BSb [F-43m]
functional: PET-MAD-S 1.6 (machine-learned potential)
volume: 18 Å³ per atom